Simulation summary

wet-etch step in which aqueous H2PO4⁻ breaks the W-O bond of the WO3 cluster model WO2(OH)-OWO2OH, microsolvated by 3 additional H2O, etchant at 1 M, associative route (new group binds the metal first), not the lowest identified by PBE0-D3(BJ)/SMD//B3LYP-D4 (remark: this method missed its lab check; the metal has fewer neighbors than in many solids, so may react far more easily than its film; the metal may hold too few waters; ωB97M-V's barriers on metals are below measured ones; forms with a further bridge, which can be much lower, were left out) -> Gibbs energy of activation at 25 °C taken as the largest increase from the reactants or any preceding minimum 40.1 kJ mol⁻¹
Si–N scission reaction between F⁻ and a water-solvated silicon nitride cluster (Si(OH)3-NHSiH3), explicit solvation by 2 further H2O, 1 mol dm⁻³ etchant, associative mechanism as an alternative to the lowest route found by LC-ωPBE-D3(BJ)/SMD//B3LYP-D4 (remark: this method missed its lab check; ωB97M-V's Si-N barriers are far below those from measured etch rates) -> Gibbs energy of activation at 25 °C taken as the largest increase from the reactants or any preceding minimum 58.3 kJ mol⁻¹
water-induced Si–Ge bond scission in aqueous SiH2(GeH3)-GeH3 (a molecular model of SiGe), associative pathway in pure water, 6 extra explicit H2O by ωB97M-V/C-PCM//B3LYP-D4 (remark: this method missed its lab check; ωB97M-V's barriers for Ge and SiGe are far above those from measured etch rates) -> Gibbs energy of activation at 25 °C taken as the largest increase from the reactants or any preceding minimum 112.9 kJ mol⁻¹, log10 of the per-bond transition state theory rate in s⁻¹ at 25 °C in pure H2O -7.0
aqueous H3PO4 etch reaction that breaks the In-O bond of [In(OH)3-OSi(OH)3]⁻ (In-silicate model cluster), microsolvated by 3 additional H2O, etchant at 1 M, associative route (new group binds the metal first), not the lowest identified by ωB97M-V/C-PCM//B3LYP-D4 (remark: this method missed its lab check; a structure keeps a stray imaginary mode; the metal has fewer neighbors than in many solids, so may react far more easily than its film; the metal may hold too few waters; ωB97M-V's barriers on metals are below measured ones; forms with a further bridge, which can be much lower, were left out) -> Gibbs energy of activation at 25 °C taken as the largest increase from the reactants or any preceding minimum 46.1 kJ mol⁻¹
Si(OH)F2-CH2SiH3 Si-C bond oxidation by peracetic acid (PAA) in water, cluster model of SiC or SiCO, microsolvated by 3 additional H2O, c(etchant) = 1 mol/L, oxidation in multiple steps by PBE0-D3(BJ)/SMD//B3LYP-D4 (remark: this method missed its lab check) -> Gibbs energy of activation at 25 °C taken as the largest increase from the reactants or any preceding minimum 113.3 kJ mol⁻¹, log10 k (Eyring, per bond, k in s⁻¹, 25 °C, 1 M etchant) -7.1
the aqueous cleavage of the Si-O bond of Si(CH2Cl)(CH3)2-OSiH3 (a cluster model of a silylated oxide or low-k film) by water (helped by H3PO4), 3 further explicit waters, etchant at 1 mol/L, direct path with no adduct by LC-ωPBE-D3(BJ)/SMD//B3LYP-D4 (remark: this method missed its lab check) -> Gibbs energy of activation at 25 °C taken as the largest increase from the reactants or any preceding minimum 102.8 kJ mol⁻¹, log10 k (Eyring, per bond, k in s⁻¹, 25 °C, 1 M etchant) -5.2
the aqueous cleavage of the Ti-O bond of Ti(OH)F2-OTi(OH)3 (a cluster model of TiO2) by water, 3 further explicit waters, in pure water, hydrolysis by ωB97M-V/SMD//B3LYP-D4 (remark: this method missed its lab check; the metal has fewer neighbors than in many solids, so may react far more easily than its film; the metal may hold too few waters; ωB97M-V's barriers on metals are below measured ones; forms with a further bridge, which can be much lower, were left out) -> Gibbs energy of activation at 25 °C taken as the largest increase from the reactants or any preceding minimum 41.0 kJ mol⁻¹, log10 of the per-bond transition state theory rate in s⁻¹ at 25 °C in pure H2O 5.6
H2O2-induced oxidation in water of the Si–Ge linkage in a Si(GeH3)(OH)2–GeH3 cluster representing SiGe, microsolvated with 1 extra H2O, 1 mol·L⁻¹ etchant, oxidation in several steps by r²SCAN-D4/SMD//B3LYP-D4 (remark: this method missed its lab check; ωB97M-V's barriers for Ge and SiGe are far above those from measured etch rates) -> Gibbs energy of activation at 25 °C taken as the largest increase from the reactants or any preceding minimum 83.2 kJ mol⁻¹, log10 k (Eyring, per bond, k in s⁻¹, 25 °C, 1 M etchant) -1.8
silicon nitride wet-etch step in which aqueous F⁻ with NH4⁺ breaks the Si-N bond of the model cluster Si(OH)3-NHSi(OH)3, 3 additional explicit water molecules, 1 M preassociated etchant, associative pathway by r²SCAN-D4/SMD//B3LYP-D4 (remark: this method missed its lab check; ωB97M-V's Si-N barriers are far below those from measured etch rates) -> Gibbs energy of activation at 25 °C taken as the largest increase from the reactants or any preceding minimum 36.9 kJ mol⁻¹, log₁₀(k_TST/s⁻¹) per bond (25 °C, [preassociated etchant] = 1 M) 6.3
Si-Ge bond breaking by F⁻(aq) in SiGe modeled as a SiH2(OH)-GeH3 cluster, 3 extra explicit H2O, [etchant] = 1 M, associative pathway by ωB97M-V/SMD//B3LYP-D4 (remark: this method missed its lab check; rough, as its top isn't a saddle; ωB97M-V's barriers for Ge and SiGe are far above those from measured etch rates) -> Gibbs energy of activation at 25 °C taken as the largest increase from the reactants or any preceding minimum 31.6 kJ mol⁻¹, log10 k (Eyring, per bond, k in s⁻¹, 25 °C, 1 M etchant) 7.3, common logarithm of the per-bond second-order rate constant k_2 in L mol⁻¹ s⁻¹ (Eyring theory, 25 °C, infinite dilution) 7.3
H2O2-induced oxidation in water of the In–As linkage in an In(OH)2(H2O)–AsH2 cluster representing InAs, microsolvated by 4 additional H2O, c(etchant) = 1 mol/L, oxidation in multiple steps by LC-ωPBE-D3(BJ)/SMD//B3LYP-D4 (remark: this method missed its lab check; B3LYP-D4 and ωB97M-V disagree, so the saddle may be misplaced; the metal has fewer neighbors than in many solids, so may react far more easily than its film; the metal may hold too few waters; ωB97M-V's barriers on metals are below measured ones) -> Gibbs energy of activation at 25 °C taken as the largest increase from the reactants or any preceding minimum 139.8 kJ mol⁻¹, log10 k (Eyring, per bond, k in s⁻¹, 25 °C, 1 M etchant) -11.7
aqueous cleavage of the In-O bond of In(OH)2(H2O)-OSn(OH)3 (a cluster model of an oxide of In, Ga, Zn or Sn, such as IGZO or ITO) by H2O2 (keeping its O-O bond), microsolvated by 3 additional H2O, etchant at 1 M, associative route (new group binds the metal first), not the lowest identified by r²SCAN-D4/SMD//B3LYP-D4 (remark: this method missed its lab check; the metal has fewer neighbors than in many solids, so may react far more easily than its film; the metal may hold too few waters; ωB97M-V's barriers on metals are below measured ones; forms with a further bridge, which can be much lower, were left out) -> Gibbs energy of activation at 25 °C taken as the largest increase from the reactants or any preceding minimum 53.9 kJ mol⁻¹
the aqueous cleavage of the Si-O bond of SiF3-OZr(OH)3 (a cluster model of a silicate of Zr) by HF with H3O⁺, 3 further explicit waters, etchant at 1 mol/L, its parts already together, associative path by PBE0-D3(BJ)/SMD//B3LYP-D4 (remark: this method missed its lab check; the metal has fewer neighbors than in many solids, so may react far more easily than its film; the metal may hold too few waters; forms with a further bridge, which can be much lower, were left out) -> Gibbs energy of activation at 25 °C taken as the largest increase from the reactants or any preceding minimum 42.9 kJ mol⁻¹, log₁₀(k_TST/s⁻¹) per bond (25 °C, [preassociated etchant] = 1 M) 5.3
joint attack of HF and H3O⁺ in water cleaving the Si-O bond in Si(C2H5)(CH3)2-OSiH3, a cluster representing a silylated oxide or low-k film, direct mechanism with no adduct intermediate, 3 additional explicit waters, preformed etchant complex at 1 mol/L by LC-ωPBE-D3(BJ)/SMD//B3LYP-D4 (remark: this method missed its lab check) -> Gibbs energy of activation at 25 °C taken as the largest increase from the reactants or any preceding minimum 84.2 kJ mol⁻¹, log₁₀(k_TST/s⁻¹) per bond (25 °C, [preassociated etchant] = 1 M) -2.0
the aqueous cleavage of the B-O bond of BF2-OSi(OH)3 (a cluster model of borosilicate glass) by HO2⁻ (keeping its O-O bond), 3 further explicit waters, etchant at 1 mol/L, associative path by ωB97M-V/SMD//B3LYP-D4 (remark: this method missed its lab check; rough, as its top isn't a saddle) -> Gibbs energy of activation at 25 °C taken as the largest increase from the reactants or any preceding minimum 110.7 kJ mol⁻¹, log10 k (Eyring, per bond, k in s⁻¹, 25 °C, 1 M etchant) -6.6
aqueous reaction Hf(OSiH3)2(OH)-OSiH3 + F⁻ (Hf–O cleavage, Hf silicate cluster model), microsolvated by 3 extra waters, 1 mol/L etchant, metal binds the entering ligand first by ωB97M-V/C-PCM//B3LYP-D4 (remark: this method missed its lab check; the metal has fewer neighbors than in many solids, so may react far more easily than its film; the metal may hold too few waters; ωB97M-V's barriers on metals are below measured ones; forms with a further bridge, which can be much lower, were left out) -> Gibbs energy of activation at 25 °C taken as the largest increase from the reactants or any preceding minimum 76.6 kJ mol⁻¹, log10 k (Eyring, per bond, k in s⁻¹, 25 °C, 1 M etchant) -0.6
Si-H oxidation in SiH2(SiH3)-H by H2O2 with HCl in water (Si cluster model), 3 extra waters included explicitly, relative to the preassociated etchant at 1 M, single-step oxidation path by PBE0-D3(BJ)/SMD//B3LYP-D4 (remark: this method missed its lab check) -> Gibbs energy of activation at 25 °C taken as the largest increase from the reactants or any preceding minimum 121.4 kJ mol⁻¹, log₁₀(k_TST/s⁻¹) per bond (25 °C, [preassociated etchant] = 1 M) -8.5
wet-etch step in which aqueous OH⁻ breaks the In-N bond of the InN cluster model InF2(H2O)-NHIn(OH)2(H2O), hydrolysis in 1 M etchant with 3 extra explicit solvent waters by PBE0-D3(BJ)/SMD//B3LYP-D4 (remark: this method missed its lab check; the metal has fewer neighbors than in many solids, so may react far more easily than its film; the metal may hold too few waters; ωB97M-V's barriers on metals are below measured ones; forms with a further bridge, which can be much lower, were left out) -> Gibbs energy of activation at 25 °C taken as the largest increase from the reactants or any preceding minimum 63.3 kJ mol⁻¹, log10 k (Eyring, per bond, k in s⁻¹, 25 °C, 1 M etchant) 1.7
the aqueous oxidation of the Ge-Si bond of Ge(OH)2-Si on an edge of a ten-atom cage cut from silicon and capped with H, as on a (100) face, with Si elsewhere (a cluster model of SiGe) by HO2⁻, 3 further explicit waters, etchant at 1 mol/L, multistep oxidation by ωB97M-V/C-PCM//B3LYP-D4 (remark: this method missed its lab check; ωB97M-V's barriers for Ge and SiGe are far above those from measured etch rates) -> Gibbs energy of activation at 25 °C taken as the largest increase from the reactants or any preceding minimum 23.7 kJ mol⁻¹, log10 k (Eyring, per bond, k in s⁻¹, 25 °C, 1 M etchant) 8.6
cleavage of the Si–O bond of a Si(OH)2-O unit in the ring cluster Si(OH)2O(SiH2O)4 (modelling SiO2) by H2F3⁻ in aqueous solution, 3 extra explicit H2O, [etchant] = 1 M, associative pathway by ωB97M-V/SMD//B3LYP-D4 (remark: this method missed its lab check) -> Gibbs energy of activation at 25 °C taken as the largest increase from the reactants or any preceding minimum 36.4 kJ mol⁻¹, log10 k (Eyring, per bond, k in s⁻¹, 25 °C, 1 M etchant) 6.4, common logarithm of the per-bond second-order rate constant k_2 in L mol⁻¹ s⁻¹ (Eyring theory, 25 °C, infinite dilution) 6.4
the aqueous cleavage of the Sc-O bond of ScCl2(H2O)-OSc(OH)2(H2O) (a cluster model of Sc2O3) by acid hydrolysis with H3O⁺, 3 further explicit waters, etchant at 1 mol/L, hydrolysis by LC-ωPBE-D3(BJ)/SMD//B3LYP-D4 (remark: this method missed its lab check; the metal has fewer neighbors than in many solids, so may react far more easily than its film; the metal may hold too few waters; ωB97M-V's barriers on metals are below measured ones; forms with a further bridge, which can be much lower, were left out) -> Gibbs energy of activation at 25 °C taken as the largest increase from the reactants or any preceding minimum 56.3 kJ mol⁻¹, log10 k (Eyring, per bond, k in s⁻¹, 25 °C, 1 M etchant) 2.9
breaking of the germanium–germanium bond in Ge(OH)3-GeH3 (a molecular model of germanium) by the OH⁻ anion with the N(CH3)4⁺ cation in water, 3 additional explicit water molecules, 1 M preassociated etchant, associative pathway by LC-ωPBE-D3(BJ)/SMD//B3LYP-D4 (remark: this method missed its lab check; ωB97M-V's barriers for Ge and SiGe are far above those from measured etch rates) -> Gibbs energy of activation at 25 °C taken as the largest increase from the reactants or any preceding minimum 78.1 kJ mol⁻¹, log₁₀(k_TST/s⁻¹) per bond (25 °C, [preassociated etchant] = 1 M) -0.9
Si–O bond-breaking reaction of the SiO2 model cluster Si(OSiH3)2(OH)-OH with HF and HCl in water, 3 extra explicit H2O, [preassociated etchant] = 1 M, associative alternative to the lowest-energy path found by ωB97M-V/SMD//B3LYP-D4 (remark: this method missed its lab check) -> Gibbs energy of activation at 25 °C taken as the largest increase from the reactants or any preceding minimum 61.3 kJ mol⁻¹
Ga-O bond breaking by F⁻(aq) in Ga2O3 modeled as a GaF2(H2O)-OGa(OH)2(H2O) cluster, microsolvated by 3 extra waters, 1 mol/L etchant, metal binds the entering ligand first by r²SCAN-D4/SMD//B3LYP-D4 (remark: this method missed its lab check; the metal has fewer neighbors than in many solids, so may react far more easily than its film; the metal may hold too few waters; ωB97M-V's barriers on metals are below measured ones; forms with a further bridge, which can be much lower, were left out) -> Gibbs energy of activation at 25 °C taken as the largest increase from the reactants or any preceding minimum 42.0 kJ mol⁻¹, log10 k (Eyring, per bond, k in s⁻¹, 25 °C, 1 M etchant) 5.4